DFT results

When Cd2Zn3S4Te (R3m) is calculated with PBEsol, the lowest optical phonon at the zone centre (negative if imaginary) is 20.69 cm⁻¹, the reflectance at 589 nm is 24.56 %, the refractive index at 589 nm is 2.952, the extinction coefficient at 589 nm is 0.184, the refractive index at 193 nm is 1.865 and the extinction coefficient at 193 nm is 1.944.
We ran r²SCAN+rVV10 on trigonal SnInO3 (P-31m, #162) (-2.4% (0001) biaxial strain) and found that its energy relative to the unstrained cell is 12.14 meV/atom and its mean in-plane stress, positive in tension is -4.618 GPa.
We ran WC on hcp Ni (P63/mmc) and found that its net moment is 0.6 μB/atom. Experimentally, Ni (Fm-3m) has a saturation moment per atom of 0.6 μB (bulk value).
We ran HSEsol on tetragonal Ga2TlAg3Te6 (I-4, #82) and found that its volume is 31 Å³/atom.
We ran r2SCAN on hexagonal NbS (P-6m2, #187) and found that its density of states within about 0.2 eV of the Fermi level is 0.602 states/eV per atom and its mean Fermi velocity is 5.764 10⁵ m/s.
When Cu3Sn (I4/mmm) is calculated with AM05, the density of states within about 0.2 eV of the Fermi level is 0.234 states/eV per atom and the mean Fermi velocity is 9.450 10⁵ m/s.
When Sc2S3 (Fddd) (+0.8% uniaxial strain along [001]) is calculated with HSE06, the lattice constant a is 7.396 Å, the lattice constant b is 10.40 Å, the lattice constant c is 22.27 Å, the density is 2.885 g/cm³, the mean distance to the nearest neighbour is 2.554 Å and the shortest distance from Sc to its first shell of neighbours is 2.549 Å. Experimentally, unstrained Sc2S3 (orthorhombic, Fddd) has a density of 2.91 g/cm³ (298 K).
When V3Co (Pm-3n) (+2% biaxial strain in the (110) plane, other dimensions held) is calculated with HSE06, the density of states within about 0.2 eV of the Fermi level is 0.346 states/eV per atom, the energy relative to the unstrained cell is 16.03 meV/atom and the mean in-plane stress, positive in tension is 10.26 GPa.
We ran TM on rhombohedral In3ScS6 (R-3, #148) (remark: doubtful: it includes the strain energy of another functional's geometry) and found that its energy relative to the R3 order is -8.950 meV/atom.
When MgCdHg2Se4 (Fmm2) is calculated with HSE06, the volume is 29 Å³/atom.
We ran MACE-MPA-0 (machine-learned potential) on SrTaBiO6 (P312) (remark: without LO-TO splitting) and found that its top optical phonon is 675 cm-1.
We ran WC on rhombohedral ScLiO2 (R-3m, #166) and found that its calculated band gap is 3.8 eV.